Calculated properties

Calculations on BaSnS3 (space group P3m1) with PW91 yield a calculated energy band gap of 0.0 eV. With HSEsol, we obtain for a sheet of GeSSe (on the lattice of SnSSe) a calculated energy band gap of 1.1 eV.